crystal & symmetry & system & theory & remark & result & measured \\
\hline
β-cristobalite silica & I$\bar{4}$2d, tetragonal & Te at the Si position ($\mathrm{Te_{Si}}$), 1 in every 8 substituted & WC & - & calculated largest energy gap near the Fermi level 4.015 eV; calculated energy gap between occupied and unoccupied states 4.015 eV & undoped SiO2 (amorphous, fused silica): band gap 9.0 eV (298 K) \\
InSbSe & Cm, monoclinic & Te at the Se position ($\mathrm{Te_{Se}}$) (site 2 of 2), 1 in every 12 substituted & evGW@r2SCAN & - & calculated largest energy gap near the Fermi level 1.882 eV; calculated energy gap between occupied and unoccupied states 1.882 eV & - \\
La$_3$Mn$_2$Sb$_3$O$_{14}$ & R$\bar{3}$m, rhombohedral & Ge at the Sb position ($\mathrm{Ge_{Sb}}$), 1 in every 6 substituted & HISS & doubtful: the run may have ended in a false, metastable or unconverged electronic or spin state & calculated largest energy gap near the Fermi level 1.909 eV; calculated energy gap between occupied and unoccupied states 0.000 eV; largest on-site spin moment 4.307 Bohr magnetons & - \\
In6GaAlN8 & Pm & - & DD-r2SCANH & - & calculated largest energy gap near the Fermi level 1.262 eV; calculated energy gap between occupied and unoccupied states 1.262 eV & - \\